DFT results

crystal  symmetry  theory  result
La₅Ge₂Sb  I4/mcm  r²SCAN  compression modulus 48 GPa
UPa₃Ce₄N₈  R-3m  r²SCAN  N-2p N(EF) per eV per N atom 0.028
Ca3LaP2N  Immm  r²SCAN  shear modulus G 41.7 GPa; elastic modulus 103 GPa; Poisson coefficient 0.24; D_calc 3.32 g/cm^3; bulk modulus −V(∂P/∂V) 66.4 GPa; universal anisotropy 0.27
Al₅O₃N₃  Pmm2  r²SCAN  mean Bader effective charge QB of Al 2.51 e; mean Bader effective charge QB of O -1.72 e; mean Bader effective charge QB of N -2.47 e
RhCaF₅  C2/c  r²SCAN  principal component of the electric field gradient at the calcium site -2.30 ×10²¹ V/m²; calcium electric field gradient (EFG) asymmetry parameter 0.35; magnitude of e²qQ/h at the Ca site 2.27 MHz; highest NQR transition frequency for Ca 0.481 MHz; principal component of the electric field gradient at the rhodium site -10.2 ×10²¹ V/m²; rhodium electric field gradient (EFG) asymmetry parameter 0.80
AlCo₄Y₄  C2/m  r²SCAN  shear modulus G 26.3 GPa; elastic modulus 70.7 GPa; Poisson coefficient 0.35; D_calc 5.77 g/cm^3; bulk modulus −V(∂P/∂V) 74.6 GPa; universal anisotropy 0.37
PaHg₃Se₂F₆  C2/m  HSE06  max. abs. magnetic moment per Hg atom (within atomic spheres) 0.23 μB; max. abs. magnetic moment per Se atom (within atomic spheres) 0.15 μB
C₆H₆LiNO₄  P2₁/c  r²SCAN+rVV10  mean Bader effective charge QB of Li 0.90 e; mean Bader effective charge QB of C 0.44 e; mean Bader effective charge QB of O -1.16 e; mean Bader effective charge QB of N -0.73 e; mean Bader effective charge QB of H 0.30 e
Ba₈SbP₄  C2/m  r²SCAN+rVV10  D_calc 3.62 g/cm^3
AlAu₂Cu₃  Cmmm  r²SCAN  n(Cu 3d) per atom summed over filled states 9.8; normalized first moment of the occupied Cu 3d projected density of states about EF -3.09 eV; n(Au 5d) per atom summed over filled states 9.7; normalized first moment of the occupied Au 5d projected density of states about EF -5.00 eV; n(Al 3p) per atom summed over filled states 2.7; normalized first moment of the occupied Al 3p projected density of states about EF -4.23 eV
Zn₂NiMg₂  C2/c  r²SCAN  mean Mg Bader volume 6.4 Å3; mean Ni Bader volume 22.9 Å3; mean Zn Bader volume 21.6 Å3
C₁₈H₁₈N₈NiO₂  P-1  r²SCAN+rVV10  effective mass of electrons at an angle of 2° to the crystallographic c axis 4.9 m_e; electron effective mass along a direction 7° from [1−10] 17 m_e; effective mass of electrons at an angle of 20° to the normal of the (100) plane 28 m_e
Pt3CuZn  C2/c  r²SCAN  resistivity–mean free path product along the worst axis 20.6 ×10⁻¹⁶ Ω m²
ordered W₀.₂₅Mo₀.₇₅  Cmcm  r²SCAN  DOS at the Fermi level (SOC included) 0.49 per eV per atom
GaTiHfC  P-3m1  r²SCAN  formation energy from the elements -0.82 eV atom⁻¹
SnAg₂Ba  R-3m  r²SCAN  elastic tensor component C11 93.1 GPa; elastic tensor component C12 37.0 GPa; elastic tensor component C13 19.2 GPa; elastic tensor component C33 57.5 GPa; elastic tensor component C44 14.1 GPa; elastic tensor component C14 3.3 GPa